According to r2SCAN meta-GGA, a Zn atom (with a share of the trapped electrons; neighbours O at 1.92, 1.94 and 2.02 Å; nearest metal In at 2.64 Å; 1.94 Å from the defect) at an O vacancy holding one H (charge -1; as H on metal; the missing O was bonded to 1 In, 1 Ga and 1 Zn; nearest metals In at 1.5 Å, Ga at 1.7 Å, Zn at 1.9 Å, Zn at 3.4 Å and Zn at 3.4 Å) in low-density a-InGaZnO4 (ρ = 5.24 g/cm³) (remark: not checked against measurements; a learned potential made the glass; metals trap two of the electrons, and in HSE06 such forms are almost never as stable as charge +1; without the cell's charged background, about 0.2 eV higher per unit of positive charge; with the core hole its sign may differ) has an initial-state Zn 1s core-level binding energy shift relative to the Zn average in the defect-free film of 0.54 eV and a Zn 1s binding energy shift in the initial-state approximation, relative to the same atom without the defect of 0.83 eV.